Calculated properties

crystal; system; method; remark; charge-state transition level (2+/+) referenced to the VBM [eV]
cubic ZnS; ruthenium interstitial defect; G₀W₀@r²SCAN + r²SCAN relaxation energies; "a lower state may be missing; less sure for a partly filled d or f shell; the host's gap may be too narrow; not converged with the cell's size; not checked against measurements"; 1.59